compound  system  theory  remark  result
amorphous Ga-Zn oxide (Ga:Zn = 2:1)  O atom (bonded to 3 Ga and 1 Zn; 3.02 Å from the defect) at an O vacancy (charge 0; the missing O was bonded to 3 Ga; nearest metals Ga at 1.5 Å, Ga at 1.9 Å, Ga at 2.2 Å, Ga at 3.1 Å and Zn at 3.4 Å)  DFT (r2SCAN)  such values missed their lab check; a learned potential made the glass; includes a lasting rearrangement of the glass  electric quadrupole coupling constant C_Q of the O-17 nucleus -2.02 MHz; asymmetry parameter of the nuclear quadrupole interaction 0.57
amorphous 1:1:4 indium-gallium-zinc oxide  O atom (bonded to 1 In and 3 Zn; 3.07 Å from the defect) at an O vacancy with one H 3.0 Å away (charge -1; as H on metal; the missing O was bonded to 1 In and 2 Zn; the metals nearest to the vacant site are In at 1.5 Å, Zn at 1.7 Å, Zn at 2.6 Å, Ga at 3.1 Å and Zn at 3.1 Å)  DFT (r2SCAN)  such values missed their lab check; a learned potential made the glass; metals trap two of the electrons, and in HSE06 such forms are almost never as stable as charge +1  electric quadrupole coupling constant C_Q of the O-17 nucleus 3.51 MHz; asymmetry parameter of the nuclear quadrupole interaction 0.56
amorphous 3:1:1 indium-gallium-zinc oxide  O atom (bonded to 1 In, 1 Ga and 1 Zn at 1.84 to 2.12 Å), quenched, defect-free, sample ID 6  DFT (r2SCAN)  such values missed their lab check; a learned potential made the glass  electric quadrupole coupling constant C_Q of the O-17 nucleus 4.57 MHz; asymmetry parameter of the nuclear quadrupole interaction 0.79
amorphous In-Zn oxide (In:Zn = 5:1)  O atom (bonded to 4 In at 2.13 to 2.30 Å), defect-free, quenched sample 5  DFT (r2SCAN)  such values missed their lab check; a learned potential made the glass  electric quadrupole coupling constant C_Q of the O-17 nucleus -1.52 MHz; asymmetry parameter of the nuclear quadrupole interaction 0.51
amorphous 1:4:1 indium-gallium-zinc oxide  O atom (bonded to 1 In, 1 Ga and 1 Zn; 2.63 Å from the defect) at interstitial H (charge -1; as H on metal; nearest metals In at 1.9 Å, Ga at 1.9 Å, Zn at 2.6 Å, Ga at 2.8 Å and Zn at 3.1 Å)  HSE06 on r2SCAN geometries  such values missed their lab check; a learned potential made the glass; usually not the lowest form at this charge; includes a lasting rearrangement of the glass  electric quadrupole coupling constant C_Q of the O-17 nucleus 3.69 MHz
amorphous InZnO_x (In/Zn = 1/2)  O atom (bonded to 3 In and 1 Zn; 3.58 Å from the defect) at interstitial H (charge -1; as H on metal; nearest metals Zn at 1.9 Å, In at 1.9 Å, Zn at 1.9 Å, Zn at 3.2 Å and Zn at 3.2 Å)  LAK on r2SCAN geometries  such values missed their lab check; a learned potential made the glass; usually not the lowest form at this charge; includes a lasting rearrangement of the glass  electric quadrupole coupling constant C_Q of the O-17 nucleus -2.30 MHz
amorphous Ga-Zn oxide (Ga:Zn = 1:2)  O atom (neighbours Ga at 1.84 Å (which has 4 O), Zn at 1.96 Å (4 O), Zn at 2.02 Å (4 O), Ga at 2.12 Å (4 O); 2.95 Å from the defect) at an O vacancy holding one H (charge +1; as H on metal; the missing O was bonded to 2 Ga and 1 Zn; nearest metals Zn at 1.9 Å, Ga at 2.0 Å, Ga at 2.4 Å, Zn at 3.2 Å and Ga at 3.3 Å)  HSE06 on r2SCAN geometries  such values missed their lab check; a learned potential made the glass  electric quadrupole coupling constant C_Q of the O-17 nucleus -1.86 MHz; asymmetry parameter of the nuclear quadrupole interaction 0.68
amorphous InZnO_x (In/Zn = 1/3)  O atom (bonded to 4 Zn; 3.06 Å from the defect) at interstitial H (charge -1; as H on metal; nearest metals Zn at 1.6 Å, Zn at 1.7 Å, Zn at 2.0 Å, Zn at 2.6 Å and Zn at 3.4 Å)  HSE06 on r2SCAN geometries  such values missed their lab check; a learned potential made the glass; usually not the lowest form at this charge  electric quadrupole coupling constant C_Q of the O-17 nucleus 2.75 MHz
amorphous InGaZnO4 (cooled at 3 K/ps)  O atom (bonded to 1 In and 2 Ga; 3.45 Å from the defect) at interstitial H (charge -1; as a hydroxyl; nearest metals Zn at 2.5 Å, In at 2.5 Å, Zn at 2.5 Å, In at 2.6 Å and Zn at 2.6 Å)  DFT (r2SCAN)  such values missed their lab check; a learned potential made the glass; it may ionize in a larger cell; metals trap two of the electrons, and in HSE06 such forms are almost never as stable as charge +1; includes a lasting rearrangement of the glass  electric quadrupole coupling constant C_Q of the O-17 nucleus 4.99 MHz; asymmetry parameter of the nuclear quadrupole interaction 0.88
amorphous GaZnO_x (Ga/Zn = 1/1)  O atom (bonded to 1 Ga and 2 Zn; 3.44 Å from the defect) at an O vacancy (charge +2; the missing O was bonded to 2 Ga and 1 Zn; nearest metals Zn at 2.5 Å, Ga at 2.9 Å, Ga at 2.9 Å, Zn at 2.9 Å and Ga at 3.1 Å)  DFT (r2SCAN)  such values missed their lab check; a learned potential made the glass; includes a lasting rearrangement of the glass  electric quadrupole coupling constant C_Q of the O-17 nucleus 5.29 MHz; asymmetry parameter of the nuclear quadrupole interaction 0.85
amorphous In-Zn oxide (In:Zn = 1:1)  O atom (bonded to 1 In and 3 Zn; 3.43 Å from the defect) at an O vacancy (charge 0; the missing O was bonded to 1 In and 2 Zn; nearest metals In at 1.2 Å, Zn at 1.8 Å, Zn at 1.8 Å, In at 3.4 Å and Zn at 3.5 Å)  HSE06 on r2SCAN geometries  such values missed their lab check; a learned potential made the glass  electric quadrupole coupling constant C_Q of the O-17 nucleus -2.23 MHz
amorphous 3:2:1 indium-gallium-zinc oxide  O atom (of a hydroxyl; neighbours Ga at 1.96 Å (which has 5 O), Ga at 1.98 Å (3 O), In at 2.42 Å (5 O); H at 1.019 Å; 1.02 Å from the defect) at interstitial H (charge -1; as a hydroxyl; nearest metals Ga at 2.3 Å, In at 2.5 Å, Ga at 2.5 Å, In at 2.6 Å and In at 2.9 Å)  HSE06 on r2SCAN geometries  such values missed their lab check; a learned potential made the glass; metals trap two of the electrons, and in HSE06 such forms are almost never as stable as charge +1; includes a lasting rearrangement of the glass  electric quadrupole coupling constant C_Q of the O-17 nucleus -3.30 MHz; asymmetry parameter of the nuclear quadrupole interaction 0.70